(001) RhY2Sb surface [No. 62] by r2SCAN meta-GGA => work function φ 2.96 eV
Ni3Fe6TeO15 [R32] by r²SCAN+U => total magnetic moment per atom 0.00 Bohr magnetons per atom
RuCo5Y4 [No. 5] by r2SCAN meta-GGA => crystal density 6.80 g cm⁻³, formation energy with respect to competing phases 45 meV atom⁻¹, cohesive energy per atom 4.79 eV/atom, DOS at E_F 0.68 per eV per atom
TiAlN [No. 156] by r2SCAN meta-GGA => enthalpy of formation -1.30 eV/atom
Ta24Os5Au3 [C222], (110) surface by r2SCAN meta-GGA => surface energy σ 3.11 J m⁻²
VSr2O4F [No. 14] by r²SCAN+rVV10 => crystal density 4.19 g cm⁻³, formation energy with respect to competing phases 21 meV atom⁻¹, cohesive energy per atom 6.01 eV/atom
Rb3Li(BF4)4 [Pm] by r2SCAN meta-GGA => elastic shear modulus 6 GPa, tensile modulus 17 GPa
β-germanium nitride [No. 176] by r2SCAN meta-GGA => total magnetic moment per atom 0.00 Bohr magnetons per atom
AgFeSiO4 [I-4] by r²SCAN+U => elastic shear modulus 23 GPa, tensile modulus 62 GPa
NbTi3Ge2 [No. 26] by r2SCAN meta-GGA => total magnetic moment per atom 0.30 Bohr magnetons per atom
TiGe2N4 [No. 62] by r2SCAN meta-GGA => enthalpy of formation -0.63 eV/atom
HfP2S6 [No. 146] by r²SCAN+rVV10 => total magnetic moment per atom 0.00 Bohr magnetons per atom